First-principles data

* alpha-PbO2-type germanium dioxide [Pbcn, orthorhombic], (100) surface plane, 8.8 Å thick film: DFT-PBE electron affinity 6.7 eV
* MgCdSe2 [Pmn21], (010) surface, 8.5 Å film: DFT-PBE electron affinity 4.0 eV
* α-tin monoxide [P4/nmm, tetragonal], isolated sheet, layer count 2: optB88-vdW electron affinity 3.2 eV [experimental value: SnO (P4/nmm): electron affinity 3.8 eV (printed film about 4 nm thick, UPS)]
* strontium calcium hydride (SrCaH4), (010) thin film, film thickness ~14 Å, plane indexed on the ordered lattice, Br replacing the outermost H atoms: DFT-PBEsol electron affinity 2.8 eV
* MoS2 (molybdenum disulfide), neutral sulfur monovacancy in a sheet, supercell of 36 atoms: DFT-PBE electron affinity 4.8 eV
* KH (potassium hydride) [Fm-3m, cubic], (001) surface plane, 11.2 Å thick film: r2SCAN+D3(BJ) (remark: doubtful: the cell, or its vacuum, may be too small for this result) electron affinity 0.4 eV
* beta-tin telluride, (001) surface plane, 9.4 Å thick film: DFT-PBEsol electron affinity 3.9 eV [experimental value: SnTe (Fm-3m): electron affinity 4.2 eV (8e+20 carriers per cm³, from Al-Al2O3-SnTe junction, tunnelling)]
* CdBiS2Br [C2/m, monoclinic], (010) surface plane, 6.0 Å thick film: HSE06@PBE electron affinity 4.4 eV
* Mo2Se3Te [Cm, monoclinic], isolated sheet, layer count 1: DFT-PBE (remark: doubtful) electron affinity 3.5 eV
* wurtzite BeSe [P63mc], (11-20) surface, 3.7 Å film: HSE03 electron affinity 2.5 eV
* ferroelectric orthorhombic hafnium oxide, (100) surface plane, 10.4 Å thick film: SCAN electron affinity 3.0 eV [experimental value: HfO2 (phase not stated): electron affinity 2.5 eV]
* yttrium aluminum nitride (YAl2N3) [Cmc21, orthorhombic], (110) surface plane, 5.0 Å thick film: HSE06@PBE electron affinity 1.5 eV